According to PBEsol+D3, a 2D form of Ga₂TeSe (space group P-3m1) (3 layers) (remark: doubtful) has a valence band maximum below the vacuum level of 4.81 eV.
At the GGA-PBEsol level, a (001) film of TiAu2 (about 13 Å thick) shows a density of electronic states g(E) within roughly 0.2 eV on either side of the Fermi level of 1.069 states/eV per atom and a largest local magnetic moment (spin contribution) of 0.301 μ_B.
At the MACE-MPA-0 (machine-learned potential) level, neutral V_O (site 2 of 6) in MgZn₂O₃ (space group P1) (24-atom cell, from the pure elements) shows a defect formation enthalpy ΔHf of 4.55 eV.
According to GGA-PBEsol, the IrCoGeSi (100) surface (space group P2₁) (18.4 Å film) has a density of electronic states g(E) within roughly 0.2 eV on either side of the Fermi level of 0.558 states/eV per atom.
At the GGA-PBEsol level, C_As in GaAs (space group Cmc2₁) (under +1% of biaxial strain in the (10-10) plane, 1 in 16) shows a lattice parameter a of 4.028 Å, a b lattice parameter of 6.699 Å, a lattice constant c of 6.640 Å, an average distance from the impurity site to the 4 nearest atoms of 2.037 Å and a volume change per atom of -2.469 %.
According to PBE+D3(BJ), Bi₂Te₂Se (space group R3m) has a cell volume per atom of 31.6 Å3/atom.
According to PET-OMAD-S (machine-learned potential), Cd₈S₄TeSe₃ (space group P3m1) has an elastic Debye temperature θD of 187.3 K.
At the PET-MAD-S 1.6 (machine-learned potential) level, Rb2CdICl3 (space group Immm) shows a formation enthalpy of -1.73 eV atom⁻¹.